DFT results

PBEsol run on Cd2AlBiO6 (R3), Ag substituting for Cd (site 2 of 2), on 1 of 8 sublattice sites finished: total magnetization of the cell = 1.064 μ_B, largest on-site spin moment = 0.405 μ_B
PBEsol run on BaMnAs2O8 (C2/m), neutral As vacancy defect, 36 atoms per supercell (remark: not the ground state) finished: total magnetization of the cell = 8 μ_B, largest on-site spin moment = 2.561 μ_B
PBEsol run on Ru9Ir5 (P3m1), Co substituting for Ru (site 4 of 9), doped with 3.7% cobalt (remark: doubtful) finished: total magnetization of the cell = 0.342 μ_B
PBEsol run on ordered K0.5Na0.5PbBr3 (R3), neutral Na-on-Pb antisite (site 1 of 2), 30 atoms per supercell (remark: doubtful) finished: total magnetization of the cell = 0.453 μ_B, largest on-site spin moment = 0.028 μ_B
PBEsol run on MgTl2SnS4 (I-42m), Bi substituting for Sn, on 1 of 4 sublattice sites finished: total magnetization of the cell = 0.925 μ_B, largest on-site spin moment = 0.144 μ_B
mBEEF run on wolframite-type scandium orthotantalate (P2/c), Pt substituting for Sc, on 1 of 4 sublattice sites finished: total magnetization of the cell = 1 μ_B, largest on-site spin moment = 0.579 μ_B
PBEsol run on zircon-type lutetium vanadate, Ti substituting for Lu, on 1 of 6 sublattice sites finished: total magnetization of the cell = 1 μ_B, largest on-site spin moment = 0.581 μ_B
r²SCAN run on CdGa4O7 (C2/c), neutral Ga vacancy defect (site 2 of 2), 24 atoms per supercell finished: total magnetization of the cell = 3 μ_B, largest on-site spin moment = 0.790 μ_B
r2SCAN+D3(BJ) run on Na2CdGeO4 (I-4), neutral Ge vacancy, 40-atom cell finished: total magnetization of the cell = 4 μ_B, largest on-site spin moment = 0.960 μ_B
HLE16 run on Ba2TiSnO6 (Fm-3m), neutral Ti interstitial, 40-atom cell (remark: doubtful) finished: total magnetization of the cell = 0.063 μ_B
r²SCAN run on Ba2UCoO6 (Fm-3m), Nb substituting for U, 1 in 4 finished: total magnetization of the cell = 13 μ_B, largest on-site spin moment = 2.694 μ_B
r2SCAN+D3(BJ) run on LaAlB2O6 (R-3), Ti substituting for La, 1 in 4 finished: total magnetization of the cell = 1 μ_B, largest on-site spin moment = 0.856 μ_B
rVV10 run on ordered Hf0.6Zr0.4S0.2Se1.8 (P3m1), Sb substituting for Se (site 1 of 9), on 1 of 36 sublattice sites (remark: doubtful: the moment doesn't fit the electron count, so bands are partly filled on this k-mesh) finished: total magnetization of the cell = 0.555 μ_B, largest on-site spin moment = 0.162 μ_B
r2SCAN+rVV10 run on H6Cu3NiO6Cl2 (R-3m), neutral O vacancy, 36-atom cell finished: total magnetization of the cell = 8 μ_B, largest on-site spin moment = 1.693 μ_B
MS1 run on MgSc2SnO6 (R3), Cu substituting for Mg, 1 in 4 finished: total magnetization of the cell = 1 μ_B, largest on-site spin moment = 0.689 μ_B
r2SCAN+D4 run on Cs3KAu2P2 (Pm), neutral P vacancy (site 1 of 2), 32-atom cell (remark: doubtful: the moment doesn't fit the electron count, so bands are partly filled on this k-mesh) finished: total magnetization of the cell = 0.501 μ_B, largest on-site spin moment = 0.024 μ_B